LuPtAu in #216 / DFT (PBE) / net moment 0.00 μB/atom
LiLaSnP2 in C2/m / r2SCAN meta-GGA / net moment 0.00 μB/atom
La2ZnTiO6 in P21/c / r2SCANh / net moment 0.00 μB/atom
LiLa$_{2}$NiO$_{6}$ in #148 / DFT (PBEsol) / net moment 0.10 μB/atom
As$_{3}$PS$_{3}$ in #62 / r2SCAN+D4 / net moment 0.00 μB/atom
LiBiF$_{4}$ in #88 / DFT (PBE) / net moment 0.00 μB/atom
phosphorus triiodide (PI$_{3}$) in #173 / r2SCAN+D4 / net moment 0.00 μB/atom
Rb3YF6 in I4/mmm / r2SCAN meta-GGA / net moment 0.00 μB/atom
NaV3Se4 in C2/m / r2SCAN+rVV10 / net moment 0.00 μB/atom
Li$_{2}$CdSiO$_{4}$ in #121 / r2SCAN meta-GGA / net moment 0.00 μB/atom
Ca$_{2}$AuBi in #225 / r2SCAN+rVV10 / net moment 0.00 μB/atom
ThPt in #62 / DFT (PBE) / net moment 0.00 μB/atom
Na$_{3}$Mn$_{2}$OsH$_{9}$ in #155 / r2SCAN+rVV10 / net moment 0.00 μB/atom
Na2PO3 in P-31m / r2SCAN meta-GGA / net moment 0.00 μB/atom
Na$_{3}$BiZnS$_{4}$ in #160 / r2SCAN+rVV10 / net moment 0.00 μB/atom
Mn$_{6}$FeOsIr$_{2}$ in #109 / r2SCAN meta-GGA / net moment 0.00 μB/atom
Cs$_{5}$Na$_{4}$Ce$_{3}$F$_{18}$ in #1 / r2SCAN+U (remark: the magnetic order is undecided) / net moment 0.10 μB/atom
LaYBrCl$_{2}$ in #12 / r2SCAN meta-GGA / net moment 0.00 μB/atom
SrCa$_{2}$H$_{4}$Te in #160 / r2SCAN meta-GGA / net moment 0.00 μB/atom
cobalt monohydride (CoH) in #194 / DFT (PBE) / net moment 0.65 μB/atom
Lu4Bi3 in I-43d / r2SCAN meta-GGA / net moment 0.40 μB/atom
Cr3B4 in Immm / r2SCAN meta-GGA / net moment 0.00 μB/atom
GdRh2Zn in Fm-3m / DFT (PBE) / net moment 0.00 μB/atom
Ba$_{3}$Ge$_{7}$S$_{17}$ in #1 / HSEsol / net moment 0.00 μB/atom
LiBeGe in #187 / r2SCAN meta-GGA / net moment 0.00 μB/atom
KLi$_{2}$AlF$_{6}$ in #12 / r2SCAN meta-GGA / net moment 0.00 μB/atom
Cs$_{2}$NbF$_{6}$ in #12 / r2SCAN meta-GGA (remark: the magnetic order is undecided) / net moment 0.11 μB/atom
Na$_{2}$GaAlTe$_{4}$ in #121 / r2SCAN+rVV10 / net moment 0.00 μB/atom
CrMo$_{2}$O$_{6}$ in #136 / DFT (PBE) / net moment 0.00 μB/atom
MoN2 in P-6m2 / r2SCAN meta-GGA / net moment 0.00 μB/atom
TaNb$_{2}$Os$_{4}$Ir in #6 / r2SCAN meta-GGA / net moment 0.00 μB/atom
LiMgTaO$_{4}$ in #63 / r2SCAN meta-GGA / net moment 0.00 μB/atom